compound, symmetry, theory, average linear CTE at room temperature (r2SCAN) [ppm/°C], average linear thermal expansion coefficient from 300 to 1000 K calculated with r2SCAN [ppm/°C], mode-averaged Grüneisen parameter at room temperature calculated with the r²SCAN functional
half-Heusler TaFeSb, F-43m, "r2SCAN, quasi-harmonic to first order", 6.3, 6.7, 1.62